Computed values

## Nb₄VO₁₂ (space group #1)
r²SCAN+U results
formation energy: -2.85 eV/atom

## K₂Y₄Cu₄Se₉ (space group #12)
DD-r²SCANH with spin-orbit coupling results
excess of the least direct gap over the band gap by DD-r2SCANH: 0.22 eV

## Ra4Ge2O (space group P21/m)
r2SCAN meta-GGA results
bulk modulus: 20 GPa

## CsGaS₃ (space group #14)
r²SCAN+rVV10 results
elongation of the equilibrium shape: 2.89
flatness of the equilibrium shape: 1.06
share of the equilibrium shape on its main form of face: 49 %
mean surface energy of the equilibrium shape: 0.27 J/m²
formation energy of a 5 nm particle: -0.944 eV per atom
sphericity of the equilibrium shape: 0.81

## Ag₂₄CuSb₇O₃₂ (space group #1)
r2SCAN meta-GGA results
density: 7.62 g/cm³
energy above competing phases: 26 meV/atom
cohesive energy: 3.53 eV/atom

## TlYTe₄ (space group #125), start: HSE06
GW (G0W0 from HSE06) results
theoretical band gap: 0.82 eV

## scheelite-type SrWO₄
HSE06 with spin-orbit coupling where it matters, at 300 K results
density-of-states mass of the electrons in HSE06: 3.68 mₑ

## ScV2O6 (space group Cm)
r²SCAN+U results
remark: the magnetic order is undecided
largest atomic moment: 0.69 μB
magnetisation: 0.10 T
lead of parallel spins over the best other order: 0.0 meV per magnetic atom